Calculated properties

* NbTi5Si6 (Immm), neutral Ti vacancy (site 2 of 3), 24-atom cell, from the pure elements: SOGGA (remark: doubtful: it includes the strain energy of another functional's geometry) ΔEf 2.33 eV